DFT results

CuTaO3 (R-3) / r²SCAN / average electron effective mass: 2.30 m_e
Ag3ReCl2F6 (C2/m) / r²SCAN / rhenium electric field gradient (V_zz): 30.2 ×10²¹ V/m² / electric field gradient asymmetry η at the rhenium nucleus: 0.21 / modulus of the rhenium nuclear quadrupole coupling e²Qq/h: 1417 MHz / max. NQR freq. (Re): 422 MHz / chlorine electric field gradient (V_zz): 8.56 ×10²¹ V/m² / electric field gradient asymmetry η at the chlorine nucleus: 0.93